Compound  Space group  Case  Theory  Remark  Result
*C2H5 → *C2H4 + *H on Al3Ta(110) (Al-terminated)  -  -  harmonic transition-state theory on rev-vdW-DF2  this method missed its lab check on barriers  log10 of the forward rate constant in s⁻¹ (200 °C) 0.5; log10 of the forward rate constant in s⁻¹ (300 °C) 2.6; log10 of the forward rate constant in s⁻¹ (400 °C) 4.2; log10 of the backward rate constant in s⁻¹ (300 °C, per site at unit coverages) 9.2
gaseous Ir(acac)2  -  name: bis(acetylacetonato)iridium  PBE0-D3(BJ)//ωB97X-D3(BJ)  not checked against measurements; an electronic state is unsure  adiabatic ionization energy 6.74 eV
CHC-covered Si-terminated IrSi(011) (cell axes b < a < c)  -  lateral cell area: 1.57 nm²  RPBE//rev-vdW-DF2  not checked against measurements  mean formation energy per adsorbate (0.6 per nm², against CH4(g) and H2(g)) 3.81 eV; mean formation energy per adsorbate (2.5 per nm², against CH4(g) and H2(g)) 3.76 eV; mean formation energy per adsorbate (10.2 per nm², against CH4(g) and H2(g)) 4.43 eV
Ni2Al3  P-3m1  ruthenium-on-nickel substitution (Ru_{Ni})  RPBE  not checked against measurements  formation energy relative to that of Ru's most stable site (extreme Ni-rich limit, where a native defect costs no energy) 0.65 eV; formation energy relative to that of Ru's most stable site (extreme Al-rich limit, where a native defect costs no energy) 0.00 eV; formation energy relative to that of Ru's most stable site (chemical potentials midway between their two extremes) 0.20 eV
the reaction Ru(cyclo[C(C(CH3)2)CHCHC(CH3)CHCH])(tmm)* → Ru(tmm)* + cyclo[C(C(CH3)2)CHCHC(CH3)CHCH]* on Ru(0001)  -  tmm: trimethylenemethane  rev-vdW-DF2  this method puts whole depositions too far uphill  reaction energy (each species adsorbed separately) -0.51 eV
zinc blende cadmium sulfide  F-43m  phosphorus-on-sulfur substitution (P_{S})  DD-RSH-CAM  -  distance from the P atom to its nearest neighbour, Cd (charge 0) 2.52 Å; displacement of the P atom from the lattice site (charge 0) 0.07 Å; distance from the P atom to its nearest neighbour, Cd (charge -1) 2.47 Å; displacement of the P atom from the lattice site (charge -1) 0.01 Å
AlMe3 adsorbed on bare NiSi(010), in the setting Pnma, whose b is the shortest axis  -  non-dissociative adsorption, θ = 0.89 nm⁻²  RPA@PBEsol//r²SCAN+rVV10  not checked against measurements; the thin slab distorts; counts from the monomer, though the vapour can be largely dimers; the surface is metastable, as it has a lower form; at best metastable, as a reacted form is lower in r2SCAN+rVV10  adsorption energy (negative if bound) -0.79 eV
methylated amorphous SiO2 (a model of SiOCH), with 2.8 Si-CH3 and 1.4 OH per nm²  -  reaction BuNH2 → C4H10N* + H* (by N-H scission, opening one of the surface's Si-O bonds; BuNH2 = butylamine), 1.45 nm² cell, gas at 10 Pa  transition-state theory on rev-vdW-DF2//r²SCAN+rVV10  this method missed its lab check on sticking probabilities; a lower path may exist; one patch of a glass that a learned potential made; the slab may have a lower form; with estimated vibrations  log10 of the rate constant of the reaction from the adsorbed state in s⁻¹ (250 °C) -2.1
InGaZnO4 with an amorphous structure  -  In atom (bonded to 6 O at 2.04 to 2.61 Å), defect-free, melt-quenched sample 5  HSE06 on r²SCAN geometries  such values missed their lab check, which had only other elements; a learned potential made the glass; the sign means little, as η is near 1  quadrupole coupling C_Q of ¹¹⁵In -282 MHz
gaseous Ta(NtBu)Br  -  name: bromo(tert-butylimido)tantalum  binary-encounter-Bethe (BEB) theory on Hartree-Fock orbitals with an ωB97M-V threshold  not checked against measurements; Hartree-Fock's electronic state may differ from DFT's; a ground state's spin is unsure; spin-contaminated  electron-impact ionization rate coefficient (Maxwellian electrons, kT = 2 eV) 1.3e-15 m³/s; electron-impact ionization rate coefficient (Maxwellian electrons, kT = 3 eV) 7.1e-15 m³/s; electron-impact ionization rate coefficient (Maxwellian electrons, kT = 5 eV) 3.7e-14 m³/s; electron-impact ionization rate coefficient (Maxwellian electrons, kT = 10 eV) 1.7e-13 m³/s
amorphous In-Ga-Zn oxide (In:Ga:Zn = 1:4:1)  -  Ga atom (neighbours O at 1.83, 1.88 and 1.95 Å; nearest metal Zn at 3.04 Å; 1.77 Å from the defect) with the most spin in its sphere at an O vacancy (charge +1; the missing O was bonded to 3 Ga; nearest metals Ga at 1.8 Å, Ga at 2.4 Å, Ga at 2.8 Å, Ga at 2.9 Å and Ga at 3.1 Å)  r2SCAN  a learned potential made the glass; this form is never the stable one in HSE06  net s spin on the atom (in its PAW sphere) 0.157 electrons; net p spin on the atom (in its PAW sphere) 0.133 electrons; net d spin on the atom (in its PAW sphere) 0.000 electrons
gas-phase reaction Zr(MeCp)2Me(OMe) + H2O → Zr(MeCp)2(OH)(OMe) + CH4  -  -  PBE0-D3(BJ)  -  magnitude of the transition state's imaginary frequency 992 cm-1; O-H distance in the transition state (breaking bond) 1.172 Å; Zr-C distance in the transition state (breaking bond) 2.520 Å; C-H distance in the transition state (forming bond) 1.439 Å; Zr-O distance in the transition state (forming bond) 2.345 Å
amorphous In-Ga-Zn oxide (In:Ga:Zn = 5:1:6)  -  Zn atom (bonded to 4 O; 3.43 Å from the defect) at an O vacancy holding one H (charge -1; as H on metal; the missing O was bonded to 1 In, 1 Ga and 1 Zn; nearest metals Ga at 1.6 Å, In at 2.2 Å, Zn at 2.9 Å, In at 3.3 Å and In at 3.5 Å)  HSE06 on r²SCAN geometries  such values missed their lab check; a learned potential made the glass; it may ionize in a larger cell; metals trap two of the electrons, and in HSE06 such forms are almost never as stable as charge +1  quadrupole coupling C_Q of ⁶⁷Zn 22.3 MHz
chd adsorbed on Rh(111) precovered with 1.9 acac per nm²  -  1.57 nm² cell, acac: acetylacetonate, chd: 1,3-cyclohexadiene  optB88-vdW//rev-vdW-DF2  the same calculation in rev-vdW-DF2 missed its lab check on clean surfaces; the clean surface's cell may differ in width  change in adsorption energy from the clean surface (positive if weaker) 0.33 eV
the reaction cyclo[C(CHCH2)CHCHCHCH]* → cyclo[C(CCH2)CHCHCHCH]* + H* on Ni-terminated δ-Ni2Si(100) (axes b < a < c)  -  -  RPBE//rev-vdW-DF2  -  activation barrier from the adsorbed reactant 1.29 eV
a single Ni adatom on one layer of pseudomorphic Ni on Cu(111)  -  -  PBEsol  not checked against measurements; the added element's arrangement is assumed  hopping diffusion barrier in the easiest direction 0.093 eV
HfO2 (hafnium oxide)  Pca21  complex of a titanium-on-hafnium substitution and a native oxygen interstitial (Ti_{Hf}–O_{i}), lowest-energy structure taken separately for each charge  HSE06  not checked against measurements  lowest principal value of the elastic dipole (positive if it expands the crystal) (charge 0) 0.6 eV; middle principal value of the elastic dipole (positive if it expands the crystal) (charge 0) 6.0 eV; highest principal value of the elastic dipole (positive if it expands the crystal) (charge 0) 9.7 eV
C (carbon)  Fd-3m  substitutional aluminum (Al_{C}), charge +1, spin 1, about C3v symmetry, nucleus: C with 4 C at 1.53 to 1.55 Å, 2.35 Å from the atom with the most spin, mean of 9 alike  PBEsol on HSE06 geometries  probably depends on the cell's size  isotropic ¹³C hyperfine coupling a 4.04 MHz; axial ¹³C hyperfine coupling b (A∥ = a + 2b) 1.95 MHz; net spin on the atom (in its Voronoi cell) 0.029 electrons
vapor-phase SiH4 addition to MoOF4 producing Mo(SiH3)(OH)F4  -  -  ωB97M-V//ωB97X-D3(BJ)  not checked against measurements  activation enthalpy at 298 K (from separated reactants, singlet path) 226.5 kJ/mol
regular C-C bond with added 2 F near the interface of SiO2 on the polar faces of 4H-SiC (model 4)  -  1.1 Å deep in 4H-SiC, interface 1, Si-face (0001) 4H-SiC/SiO2  HISS  one site in one model; a metastable level in HSE06; the passivant doesn't stay bonded at the defect; the defect moves or rebonds away from this site; the same calculation in HSE06 missed its lab check  transition level above valence band of 4H-SiC (0/-1) 2.42 eV; transition level above valence band of 4H-SiC (-1/-2) 2.00 eV
bimolecular gas-phase exchange AlH(CH3)2 + Al(C2H5)3 → AlH(C2H5)(CH3) + Al(C2H5)2(CH3)  -  -  CCSD(T)//ωB97X-D3(BJ)  not checked against measurements  reaction enthalpy at 298 K 0.1 kJ/mol
amorphous Si3N4 with 4.3 NH2 and 4.3 NH per nm²  -  reaction Ru(tmm)(CO)3 → Ru(tmm)(CO)2* + CO (Ru(tmm)(CO)3 = tricarbonyl(trimethylenemethane)ruthenium), 1.16 nm² cell, gas at 10 Pa  transition-state theory on rev-vdW-DF2//r²SCAN+rVV10  this method missed its lab check on sticking probabilities; its edge-sharing tetrahedra may be unusually reactive; one patch of a glass that a learned potential made; the slab has a lower form  log10 of the net rate per site in s⁻¹, ignoring competing reactions (150 °C) -12.6; log10 of the net rate per site in s⁻¹, ignoring competing reactions (250 °C) -10.3; log10 of the net rate per site in s⁻¹, ignoring competing reactions (350 °C) -8.6; log10 of the net rate per site in s⁻¹, ignoring competing reactions (450 °C) -7.4
interstitial Al in amorphous Nb2O5  -  charge state +3, averaged over cells  r2SCAN  not checked against measurements; a learned potential made the glass  barrier to migrate 10 Å from its lowest site 2.02 eV
gaseous SbFBr  -  name: bromofluoroantimony  ωB97M-V without VV10//ωB97X-D3(BJ)  -  dipole moment 2.69 D